Within PBE, wurtzite-derived ZnSiN$_2$ (+1.5% uniaxial strain along [100]) is found to have a m$_e$* of 0.32 m_e.
La$_2$PbS$_4$ (I-42d, no. 122) (-0.8% biaxial strain in the (110) plane) was studied in PBEsol, where its m$_e$* equals 0.47 m_e.
Within PBE, GeHf$_2$O$_6$ (C222, no. 21) (at 1 GPa) is found to have a m$_e$* of 0.62 m_e.
Within PBE, Mg2CdZn2O5 (R3m) (+2% uniaxial strain along [11-20]) is found to have a m$_e$* of 0.21 m_e.
Within LDA, ordered W$_{0.5}$Mo$_{0.5}$Se$_{1.5}$Te$_{0.5}$ (P3m1, no. 156) (remark: doubtful) is found to have a m$_e$* of 0.53 m_e.
Within r2SCAN, HfZr3O8 (Pmm2) is found to have a m$_e$* of 0.86 m_e.
A sheet of Zr2S3Se was studied in GLLB-SC (remark: doubtful), where its m$_e$* equals 1.67 m_e.
4H-ZnS (-0.75% biaxial strain in the (0001) plane) was studied in r2SCAN, where its m$_e$* equals 0.20 m_e. In experiments on unstrained ZnS (phase not stated), the electron mass is 0.28 m_e (at Γ).
ordered Sn$_{0.75}$Si$_{0.25}$O$_2$ (Cmmm, no. 65) (+3% biaxial strain in the (100) plane, other dimensions held) was studied in BLYP, where its m$_e$* equals 0.16 m_e.
K2AuAs (Cmcm) (+1% biaxial strain in the (001) plane) was studied in PBEsol, where its m$_e$* equals 0.27 m_e.
ZrSiO4 (I41/amd) (-0.75% uniaxial strain along [001]) was studied in WC (remark: doubtful), where its m$_e$* equals 2.77 m_e.
Within PBEsol, Ba2SrTi3O9 (Cmmm) (at 10 GPa) is found to have a m$_e$* of 0.53 m_e.
Within WC, cubic BaTiO$_3$ is found to have a m$_e$* of 0.60 m_e. Experimentally, BaTiO3 (phase not stated) has an electron mass of 10 m_e (smallest effective mass, slightly oxygen-deficient).
β-GaSe (P6$_3$/mmc, no. 194) (at 0.5 GPa) was studied in r2SCAN+D3(BJ), where its m$_e$* equals 0.34 m_e. Measurements on GaSe (hexagonal, P63/mmc) at ambient pressure find an electron mass of 1.6 m_e (along c).
Li2TaNbO6 (P4/m) was studied in revPBE, where its m$_e$* equals 0.46 m_e.
zinc-blende BP (F-43m, no. 216) was studied in PBE+D4, where its m$_e$* equals 0.31 m_e. In experiments on BP (F-43m), the electron mass is 0.67 m_e (zincblende, 300 K).